Calculated properties

At the r2SCAN on r2SCAN+rVV10 geometries level, a Hf atom (in C9H23HfN3; bonded to 3 N, and to 2 O of the surface) of the adsorbed product of the step O-Hf(NEtMe)3* + H → O-Hf(NEtMe)2(NMeCHMe)* + H2 (earlier: Hf(NEtMe)4 binds at O-H and loses NEtMe as HNEtMe) on α-cristobalite SiO2(101) with 4.9 single silanols per nm² (coverage 0.61 per nm²) (remark: the product may have lower forms) shows a Bader charge on Hf in the ground state of 2.40 e, a Bader charge of Hf with the core hole (hole charge included) of 2.35 e, a ground-state spin moment localized on Hf of 0.15 μ_B, a spin magnetic moment localised on the hafnium site with the core-level vacancy present of 0.51 μ_B and an adsorbate's uptake of Bader electrons in response to core ionisation (overstates the charge transfer) of 0.19. At the r2SCAN+rVV10 level, one Hf atom on free-standing monolayer 1H-WSe2 with one Se vacancy in the upper face (where it lands from above) shows a net Bader charge of Hf of 1.24 e, a μ_Hf (Hirshfeld) of 0.00 μ_B, a net spin moment of 0 μ_B and a r_min(Hf–W) of 2.70 Å. At the DFT (r2SCAN) level, a Hf atom (bonded to 5 O at 1.96 to 2.69 Å and 1 Pt at 2.62 Å; 2.5 Å into the monoclinic HfO2(010) from the electrode's outer plane) in a stack of monoclinic HfO2(010) between Pt(111) electrodes (remark: one small model of the interface) shows a Bader charge on Hf in the ground state of 2.54 e and an electron gain on the core-hole atom in bands within about 1 eV of the Fermi level of 0.11. At the r2SCAN on r2SCAN+rVV10 geometries level, a Hf atom (in C9H24HfN3O3; bonded to 3 N, and to 2 O of the surface) of the adsorbed product of the step O-Hf(NEtMe)3* + O3 → O-Hf(NEtMe)2(NMeCHMe-OOOH)* (earlier: Hf(NEtMe)4 binds at O-H and loses NEtMe as HNEtMe) on hydroxylated monoclinic HfO₂(1̄11) surface (2.3 terminal OH/nm², 2.3 bridging OH/nm²) (coverage 0.76 per nm²) (remark: the product may have lower forms) shows a Bader charge on Hf in the ground state of 2.43 e, a Bader charge of Hf with the core hole (hole charge included) of 2.47 e and an adsorbate's uptake of Bader electrons in response to core ionisation (overstates the charge transfer) of 0.38. At the r2SCAN+rVV10 level, Hf adatom on a free-standing 1T-SnS₂ monolayer with a nearest-neighbour S divacancy across the layer, one vacancy in the top and one in the bottom face (where it lands) shows a net Bader charge of Hf of 1.73 e, a μ_Hf (Hirshfeld) of 0.00 μ_B, a net spin moment of 0 μ_B, a r_min(Hf–S) of 2.37 Å and a r_min(Hf–Sn) of 2.80 Å. At the r2SCAN on r2SCAN+rVV10 geometries level, a Hf atom (bonded to 4 Br, and to O of the surface) of intact adsorbed HfBr4 on Si(100)-(2×1) slab with one OH at the same end of every dimer in a row and one H at the opposite end (coverage 0.85 per nm²) (remark: less sure, as electrons probably drifted into a level that the hole pulls down) shows a Bader charge of Hf with the core hole (hole charge included) of 2.13 e and an adsorbate's uptake of Bader electrons in response to core ionisation (overstates the charge transfer) of 0.25. At the DFT (r2SCAN) level, a F–Si defect pair (F_O–Si_Hf) in ordered Hf₀.₅Zr₀.₅O₂ (space group Pc) (polar orthorhombic phase, Hf and Zr in alternate (001) planes, charge -1, on the O site with 2 Hf at 2.13 to 2.25 Å and 2 Zr at 2.13 to 2.26 Å, atom: Hf with 6 O at 2.06 to 2.20 Å and 1 F at 2.10 Å, 2.1 Å from the defect) shows a ground-state Bader charge of Hf of 2.66 e and a change in Hf Bader charge relative to the perfect crystal of 0.00 e. According to DFT (r2SCAN), Hf on Al's site in Al3Sc (space group Pm-3m) has a Hf Bader charge of 0.36 e, a magnetic moment on the Hf atom of 0.0 μ_B, a relaxation volume of 12.1 Å^3, a shortest hafnium-aluminum distance of 2.87 Å and a shortest hafnium-scandium distance of 2.98 Å. At the DFT (r2SCAN) level, a Hf atom (bonded to 6 O at 2.03 to 2.19 Å; bonded to the added O; 3.6 Å into the amorphous HfO2 from the electrode's outer plane) at interstitial O (2.2 Å into the amorphous HfO2 from the electrode's outer plane) in a stack of TaN(001)/a-HfO₂/TaN(001) MIM structure with 4.8 added oxygen atoms per nm² (remark: one small model of the interface; the stack has a lower, rebuilt form) shows a Bader charge on Hf in the ground state of 2.69 e. According to r2SCAN on r2SCAN+rVV10 geometries, a Hf atom (in C2H11AlHfN3; bonded to 3 N, and to 4 N of the surface) of the adsorbed product of the step Hf-N-H* + AlMe3 → Hf-N-AlMe2* + CH4 (earlier: HfCl4 binds at N-H and loses Cl as HCl, then NH3 replaces the grafted group's Cl with NH2, releasing HCl (three times)) on (0001)-oriented β-Si₃N₄ with surface concentrations of 6.0 × 10¹⁴ NH₂/cm² and 6.0 × 10¹⁴ NH/cm² (coverage 0.67 per nm²) (remark: the product may have lower forms) has a Bader charge on Hf in the ground state of 2.45 e, a Bader charge of Hf with the core hole (hole charge included) of 2.49 e and an adsorbate's uptake of Bader electrons in response to core ionisation (overstates the charge transfer) of 0.43. At the DFT (r2SCAN) level, a Hf atom (bonded to 5 O at 1.99 to 2.09 Å; 3.5 Å into the amorphous HfO2 from the electrode's outer plane) in a stack of TiN(001)/a-HfO₂/TiN(001) MIM structure with 5.2 added oxygen atoms per nm² (remark: one small model of the interface; the stack has a lower, rebuilt form) shows a Bader charge on Hf in the ground state of 2.69 e and an electron gain on the core-hole atom in bands within about 1 eV of the Fermi level of 0.21. According to DFT (r2SCAN), a Hf atom (bonded to 5 O at 1.99 to 2.19 Å and 1 Al at 3.22 Å; 2.4 Å into the amorphous HfO2 from the electrode's outer plane) in a stack of metal-insulator-metal stack (amorphous HfO₂, Ti₃AlC(001) electrodes) (remark: one small model of the interface; the stack's own moments are left out) has a Bader charge on Hf in the ground state of 2.53 e and an electron gain on the core-hole atom in bands within about 1 eV of the Fermi level of 0.43. At the r2SCAN (VASP) level, Hf on Si's site at the intrinsic stacking fault on (111) in SiC (space group F-43m) (charge 0) shows a Bader charge of Hf at the site nearest the fault plane of 2.0 e, a closest hafnium–carbon contact at the position nearest the plane of the fault of 2.095 Å, a distance of the Hf atom from its nominal position when occupying the site nearest the fault plane of 0.07 Å, a hafnium Bader net charge away from the fault (bulk-like site) of 2.0 e, a minimum Hf–C distance far from the fault plane of 2.089 Å and a Hf off-site displacement (far from the fault plane) of 0.01 Å. According to DFT (r2SCAN), a Hf atom (bonded to 6 O at 2.03 to 2.33 Å; 2.9 Å into the monoclinic HfO2(010) from the electrode's outer plane) in a stack of monoclinic HfO2(010) between Mo(110) electrodes (remark: one small model of the interface) has a Bader charge on Hf in the ground state of 2.46 e and an electron gain on the core-hole atom in bands within about 1 eV of the Fermi level of 0.37. At the r2SCAN on r2SCAN+rVV10 geometries level, a Hf atom (bonded to 4 O, and to O of the surface) of intact adsorbed Hf(OMe)4 on TiN(111), with a full layer of O in the places of the next N, and H on one O in three (coverage 1.08 per nm²) (remark: an idealized termination; the hole is probably overscreened in this small cell) shows a Bader charge of Hf with the core hole (hole charge included) of 2.58 e and an adsorbate's uptake of Bader electrons in response to core ionisation (overstates the charge transfer) of 0.77. At the DFT (r2SCAN) level, a N–H defect pair (N_O–Hᵢ) in HfSiO₄ (hafnium silicate) (space group I4₁/amd) (charge 0, atom: Hf with 7 O at 2.09 to 2.31 Å, 1 N at 2.17 Å and 1 H at 2.40 Å, 2.2 Å from the defect) shows a ground-state Bader charge of Hf of 2.70 e and a change in Hf Bader charge relative to the perfect crystal of -0.04 e. At the r2SCAN on r2SCAN+rVV10 geometries level, a Hf atom (in C6H18HfN3; bonded to 3 N, and to 3 O of the surface) of the adsorbed product of the step O-H* + Hf(NMe2)4 → O-Hf(NMe2)3* + HNMe2 on hydroxylated MgO(111), with 13.1 bridging OH per nm² (coverage 1.09 per nm²) (remark: the product may have lower forms) shows a Bader charge on Hf in the ground state of 2.51 e, a Bader charge of Hf with the core hole (hole charge included) of 2.54 e and an adsorbate's uptake of Bader electrons in response to core ionisation (overstates the charge transfer) of 0.33. According to DFT (r2SCAN), an extra Hf atom in amorphous WN (relaxed from the largest voids, mean over sites) (remark: a learned potential made the glass) has a net Bader charge on Hf in the relaxed resting position of 2.15 e, a V_B(Hf), relaxed site of 11.3 Å^3, a magnetic moment of Hf at rest (not at a saddle point) of 0.0 μ_B and a distance from Hf to its nearest neighbor at rest of 2.12 Å. According to r2SCAN on r2SCAN+rVV10 geometries, a Hf atom (in Cl3Hf; bonded to 3 Cl, and to 3 O of the surface) of the adsorbed product of the step O-H* + HfCl4 → O-HfCl3* + HCl on hydroxylated hexagonal La2O3(0001), with 10.0 OH per nm² (coverage 0.83 per nm²) (remark: one of several forms of this termination; the surface is metastable, as it has a lower form; the product may have lower forms; a little less sure, as it converged slowly) has a Bader charge of Hf with the core hole (hole charge included) of 2.59 e and an adsorbate's uptake of Bader electrons in response to core ionisation (overstates the charge transfer) of 0.49. At the r2SCAN on r2SCAN+rVV10 geometries level, a Hf atom (bonded to 4 Cl, and to Co and 2 Si of the surface) of intact adsorbed HfCl4 on CoSi₂(111) (bare, Si-Co-Si termination) (coverage 0.91 per nm²) (remark: at best metastable, as a reacted form is lower) shows a Bader charge on Hf in the ground state of 2.15 e, a Bader charge of Hf with the core hole (hole charge included) of 1.86 e and an adsorbate's uptake of Bader electrons in response to core ionisation (overstates the charge transfer) of 1.05. According to DFT (r2SCAN), a Hf atom (bonded to 7 O at 2.06 to 2.37 Å; 5.5 Å into the monoclinic HfO2(001) from the electrode's outer plane) in a stack of monoclinic HfO₂(001) slab confined between the (001) faces of two TaC electrodes (remark: one small model of the interface) has a Bader charge on Hf in the ground state of 2.71 e. At the r2SCAN on r2SCAN+rVV10 geometries level, a Hf atom (in Cl3Hf; bonded to 3 Cl, and to 3 O of the surface) of the adsorbed product of the step O-H* + HfCl4 → O-HfCl3* + HCl on hydroxyl-terminated alpha-Al₂O₃(11̄02) with 4.1 terminal and 4.1 bridging OH groups per square nanometer (coverage 0.82 per nm²) (remark: the product may have lower forms) shows a Bader charge on Hf in the ground state of 2.56 e, a Bader charge of Hf with the core hole (hole charge included) of 2.61 e and an adsorbate's uptake of Bader electrons in response to core ionisation (overstates the charge transfer) of 0.46. At the r2SCAN on r2SCAN+rVV10 geometries level, a Hf atom (bonded to 2 H and 8 C, and to 3 Mo of the surface) of intact adsorbed HfCp2Me2 on clean Mo(110) (coverage 0.89 per nm²) (remark: partly dissociated, with a bond stretched by over 18%; at best metastable, as a reacted form is lower) shows a Bader charge on Hf in the ground state of 1.72 e, a Bader charge of Hf with the core hole (hole charge included) of 1.29 e and an adsorbate's uptake of Bader electrons in response to core ionisation (overstates the charge transfer) of 1.23. According to r2SCAN on r2SCAN+rVV10 geometries, a Hf atom (bonded to 4 N, and to O of the surface) of intact adsorbed Hf(NMe2)4 on Ru(0001) slab with an ordered (2×2) overlayer of O adatoms in threefold hcp positions (¼ monolayer) (coverage 0.99 per nm²) has a Bader charge on Hf in the ground state of 2.35 e, a Bader charge of Hf with the core hole (hole charge included) of 2.25 e and an adsorbate's uptake of Bader electrons in response to core ionisation (overstates the charge transfer) of 0.82.